First-principles data

1. gaseous MoCp(OH)2, name: (cyclopentadienyl)dihydroxomolybdenum: ωB97X-D3(BJ) (remark: a ground state's spin is unsure) O-Mo-O angle 113 degrees